Simulation summary

Task: estimate the HISS + one-dimensional multiphonon theory with HSE06 coupling result for interstitial W in 4H-SiC (space group P63mc) (net spin 1 μB at charge +3 and 0 μB at charge +2) (remark: the repulsion is overstated; depends on where the coupling is taken; such values missed their lab check badly, and real capture can be far faster).
Answer: direct MPE hole capture cross section at 300 K (initial charge +2) 3e-21 cm²

Q: What does r2SCAN + one-dimensional multiphonon theory with HSE06 coupling give for the H-O pair (H_i–O_i) in diamond cubic Si (space group Fd-3m, cubic) (net spin 0 μB at charge +1 and 1 μB at charge 0) (remark: one charge is never the lowest (negative U); from an extrapolated curve; other routes probably dominate; near or past the s-wave limit, so it only shows fast capture; such values missed their lab check badly, and real capture can be far faster)?
A: The σ_n(T = 300 K) for direct multiphonon capture of an electron at a defect of charge +1 is 1.3e-13 cm².

Task: estimate the HISS + one-dimensional multiphonon theory with HSE06 coupling result for a vacancy of Ga next to a vacancy of N in wurtzite GaN (space group P63mc) (net spin 1 μB at charge -1 and 0 μB at charge -2) (remark: such values missed their lab check badly, and real capture can be far faster).
Answer: σ_n(T = 300 K) for direct multiphonon capture of an electron at a defect of charge -1 2e-21 cm²

Q: What does r2SCAN + one-dimensional multiphonon theory with HSE06 coupling give for a Li atom occupying a Ga lattice site (Li_Ga) in monoclinic Ga2O3 (on the Ga site with 4 O neighbours at a mean 1.84 Å, net spin 1 μB at charge -1 and 0 μB at charge -2, in a metastable form at charge -2) (remark: depends on where the coupling is taken; such values missed their lab check badly, and real capture can be far faster)?
A: The σ_n(T = 300 K) for direct multiphonon capture of an electron at a defect of charge -1 is 2e-24 cm².

Q: What does HSE06 + one-dimensional multiphonon theory give for Os on Ga's site in InGaZnO4 (space group P2/m) (with its cations ordered, net spin 2 μB at charge +1 and 3 μB at charge 0) (remark: a lower electronic state was found; other routes probably dominate; near or past the s-wave limit, so it only shows fast capture; such values missed their lab check badly, and real capture can be far faster)?
A: The σ_n(T = 300 K) for direct multiphonon capture of an electron at a defect of charge +1 is 2.9e-16 cm², the σ_n(T = 150 K) for direct multiphonon capture of an electron at a defect of charge +1 is 7.4e-18 cm², the σ_n(T = 450 K) for direct multiphonon capture of an electron at a defect of charge +1 is 1.5e-15 cm², the C_n (300 K, direct multiphonon capture, defect charge q = +1 before capture) is 6.8e-09 cm³/s and the activation energy of the electron capture cross-section near 300 K, charge state +1 is 0.12 eV.

Q: What does HSE06 + one-dimensional multiphonon theory give for the Zn vacancy (V_Zn) in wurtzite ZnO (space group P6_3mc, hexagonal) (net spin 3 μB at charge +1 and 2 μB at charge 0) (remark: depends on where the coupling is taken; such values missed their lab check badly, and real capture can be far faster)?
A: The direct MPE hole capture cross section at 300 K (initial charge 0) is 3.7e-15 cm², the direct MPE hole capture cross section at 150 K (initial charge 0) is 4.9e-15 cm², the direct MPE hole capture cross section at 450 K (initial charge 0) is 3.2e-15 cm², the direct multiphonon rate coefficient for hole capture at T = 300 K into the defect with initial charge q = 0 is 3.3e-08 cm³/s and the local Arrhenius activation energy of the cross-section for capturing a hole at charge 0, near 300 K is -0.01 eV.

Task: estimate the HISS + one-dimensional multiphonon theory with HSE06 coupling result for a Hf atom occupying a Si lattice site (Hf_Si) in beta-Si3N4 (space group P6_3/m, hexagonal) (net spin 1 μB at charge -1 and 0 μB at charge -2) (remark: such values missed their lab check badly, and real capture can be far faster).
Answer: σ_n(T = 300 K) for direct multiphonon capture of an electron at a defect of charge -1 2.7e-17 cm²

Task: estimate the HISS + one-dimensional multiphonon theory with HSE06 coupling result for a P atom occupying an O lattice site (P_O) in bixbyite In2O3 (space group Ia-3, cubic) (net spin 1 μB at charge +2 and 0 μB at charge +1) (remark: it has rearranged away from the named sites; one charge is never the lowest (negative U); other routes probably dominate; such values missed their lab check badly, and real capture can be far faster).
Answer: σ_n(T = 300 K) for direct multiphonon capture of an electron at a defect of charge +2 1.3e-15 cm²

Q: What does HISS + one-dimensional multiphonon theory with HSE06 coupling give for the N-Si pair (N_Ge–Si_Ge) in diamond-cubic Ge (space group Fd-3m, cubic) (net spin 1 μB at charge 0 and 0 μB at charge -1) (remark: from an extrapolated curve; such values missed their lab check badly, and real capture can be far faster)?
A: The σ_n(T = 300 K) for direct multiphonon capture of an electron at a defect of charge 0 is 1.6e-14 cm².

Q: What does HSE06 + one-dimensional multiphonon theory give for a Br atom occupying an O lattice site (Br_O) in quartz (SiO2) (space group P3_221, trigonal) (net spin 1 μB at charge 0 and 0 μB at charge -1) (remark: near or past the s-wave limit, so it only shows fast capture; such values missed their lab check badly, and real capture can be far faster)?
A: The σ_n(T = 300 K) for direct multiphonon capture of an electron at a defect of charge 0 is 2.2e-13 cm², the σ_n(T = 150 K) for direct multiphonon capture of an electron at a defect of charge 0 is 2.9e-13 cm², the σ_n(T = 450 K) for direct multiphonon capture of an electron at a defect of charge 0 is 1.9e-13 cm², the C_n (300 K, direct multiphonon capture, defect charge q = 0 before capture) is 3.7e-06 cm³/s and the activation energy of the electron capture cross-section near 300 K, charge state 0 is -0.01 eV.

Q: What does DD-r2SCAN + one-dimensional multiphonon theory with HSE06 coupling give for C at an interstitial site (C_i) in monoclinic HfO2 (space group P2_1/c, monoclinic) (net spin 1 μB at charge +3 and 0 μB at charge +2, in a metastable form at charge +2) (remark: one charge is never the lowest (negative U); other routes probably dominate; such values missed their lab check badly, and real capture can be far faster)?
A: The σ_n(T = 300 K) for direct multiphonon capture of an electron at a defect of charge +3 is 7.5e-19 cm².

Q: What does HISS + one-dimensional multiphonon theory with HSE06 coupling give for C at an interstitial site (C_i) in zinc-blende Si0.5Ge0.5 (space group F-43m, cubic) (an ordered alloy, net spin 1 μB at charge +1 and 0 μB at charge 0) (remark: such values missed their lab check badly, and real capture can be far faster)?
A: The direct MPE hole capture cross section at 300 K (initial charge 0) is 9.8e-17 cm².

Q: What does r2SCAN + one-dimensional multiphonon theory with HSE06 coupling give for H at an interstitial site (H_i) in hexagonal La2O3 (net spin 1 μB at charge 0 and 0 μB at charge -1, in a metastable form at charge 0) (remark: one charge is never the lowest (negative U); such values missed their lab check badly, and real capture can be far faster)?
A: The σ_n(T = 300 K) for direct multiphonon capture of an electron at a defect of charge 0 is 1.4e-23 cm².

Q: What does HISS + one-dimensional multiphonon theory with HSE06 coupling give for a Ga atom occupying an Al lattice site (Ga_Al) in sapphire (Al2O3) (net spin 0 μB at charge 0 and 1 μB at charge -1) (remark: one charge is never the lowest (negative U); from an extrapolated curve; such values missed their lab check badly, and real capture can be far faster)?
A: The σ_n(T = 300 K) for direct multiphonon capture of an electron at a defect of charge 0 is 3.3e-16 cm².

Q: What does HISS + one-dimensional multiphonon theory with HSE06 coupling give for a Cd atom occupying an Al lattice site (Cd_Al) in w-AlN (net spin 2 μB at charge +1 and 1 μB at charge 0) (remark: from an extrapolated curve; other routes probably dominate; such values missed their lab check badly, and real capture can be far faster)?
A: The direct MPE hole capture cross section at 300 K (initial charge 0) is 1.8e-17 cm².

Q: What does HSE06 + one-dimensional multiphonon theory give for Si on Ga's site next to a vacancy of As in zinc-blende GaAs (space group F-43m) (net spin 0 μB at charge +2 and 1 μB at charge +1, in a metastable form at charge +2) (remark: one charge is never the lowest (negative U); the pair isn't bound at some charges; one vibration describes it poorly; such values missed their lab check badly, and real capture can be far faster)?
A: The direct MPE hole capture cross section at 300 K (initial charge +1) is 1.1e-15 cm², the direct MPE hole capture cross section at 150 K (initial charge +1) is 1.6e-16 cm², the direct MPE hole capture cross section at 450 K (initial charge +1) is 2e-15 cm², the direct multiphonon rate coefficient for hole capture at T = 300 K into the defect with initial charge q = +1 is 1.7e-08 cm³/s and the local Arrhenius activation energy of the cross-section for capturing a hole at charge +1, near 300 K is 0.05 eV.